| formula | space group | system | theory | remark | result |
|---|---|---|---|---|---|
| Na2AgPbCl6 | R3 | Mg substituting for Na (site 1 of 2), 1 in 8 | DFT-LDA | - | electronic density of states near the Fermi level (within about 0.4 eV) 0.335 states/eV per atom |
| FeCo7Pt8 | C2/m | Ir substituting for Co (site 4 of 4), 1 in 21 | r²SCAN | - | lattice parameter along the a axis 8.403 angstrom; unit cell dimension b 3.802 angstrom; c-axis lattice parameter 13.64 angstrom; avg. dopant–NN distance (12 neighbors) 2.695 angstrom; per-atom volume change ΔV/V$_{0}$ 0.722 % |
| AmI2 | P21/c | - | GGA-PBEsol | - | E$_{f}$ -1.56 eV/atom |
| D019 Ti$_{3}$Sn | - | Li on the Sn site, 1/6 substitution | rMS-RPBEl | doubtful: it includes the strain energy of another functional's geometry | substitution energy E$_{sub}$ 2.58 eV |
| Al3 Co2 Hf3 Rh1 | - | (10-10) film, approximately 12 Å thick, indexed in the unit cell of the ordered structure | HSE | - | computed electronic band gap 0.00 eV |
| Ti3Zn2Ga | Cmmm | - | vdW-DF2 | - | electronic density of states near the Fermi level (within about 0.2 eV) 0.947 states/eV per atom |
| Cu3 Hf1 Ti1 | P4/nmm, no. 129 | - | r²SCAN | - | computed electronic band gap 0.00 eV |
| IrCoCu2Al6 | P3m1 | - | HSE | - | bulk elastic modulus 135 GPa |
| Cd2 S1 Se2 Zn1 | Cmc2$_{1}$, no. 36 | - | HSE | - | computed minimum direct band gap 1.957 eV |
| Ag1 Cu4 | P4/mmm, no. 123 | (110)-oriented surface, 7.6 Å thick | r²SCAN+SOC | doubtful: it includes the strain energy of another functional's geometry | surface energy γ 1.48 J/m^2 |
| Mg3 Rh2 Sc3 | P-62m, no. 189 | neutral Sc monovacancy, supercell size: 24 atoms, reference: pure elements | GGA-PBEsol | - | defect formation enthalpy ΔH$_{f}$ 2.78 eV |
| Cu2 Hf1 Rb2 Te4 | C222, no. 21 | - | GGA-PBEsol | - | bulk elastic modulus 26 GPa |